| Crystal | Symmetry | System | measured | Functional | Result |
|---|---|---|---|---|---|
| triclinic AgAuGa2S8 | P-1, #2 | - | - | r2SCAN | V/N 19.6 Å3/atom |
| tetragonal MgPd4Pt4 | I4/mmm, #139 | - | - | EAM (force field) | G_VRH 53.31 GPa; VRH Young's modulus 148.2 GPa; stiffness matrix element C11 304.7 GPa; stiffness matrix element C12 165.1 GPa; stiffness matrix element C13 204.6 GPa; stiffness matrix element C33 268.8 GPa |
| Hf2Zr3N4 | P-3m1 | -1.5% biaxial strain in the (0001) plane | - | r2SCAN | half-trace of the in-plane stress tensor (compression negative) -7.216 GPa |
| tetragonal LaSi2 | I41/amd, #141 | lattice fixed to that of YSi2 | - | HSE06 | DOS near EF (about ±0.2 eV) 0.357 states/eV per atom |
| orthorhombic Lu2O3 | Cmcm, #63 | - | Lu2O3 (C, Ia-3): refractive index = 1.927 (at 589 nm) | r2SCAN | onset energy of strong light absorption (abs. coeff. 10/μm) 4.376 eV; power reflection coefficient at 589 nm 13.43 %; refractive index at 589 nm 2.157; optical extinction coefficient at a wavelength of 589 nm 0.000; refractive index at 193 nm 2.599; optical extinction coefficient at a wavelength of 193 nm 0.438 |
| tetragonal Lu2SnTe | I-42d, #122 | - | - | r2SCAN | effective mass of electrons 1.00 mₑ |
| Cu2ZnSnS4 | Pmn21 | -2.4% biaxial strain in the (010) plane | unstrained Cu2ZnSnS4 (kesterite, I-4): density = 4.564 g/cm³ (300 K, X-ray) | HSE06 | a 7.468 Å; b lattice parameter 6.811 Å; c 6.178 Å; ρ 4.644 g cm⁻³; mean NN distance 2.315 Å; shortest Cu nearest-neighbour distance 2.294 Å |
| cubic HfZrMn4 | F-43m, #216 | up-up-down-down magnetic structure | - | WC | DOS near EF (about ±0.2 eV) 1.599 states/eV per atom |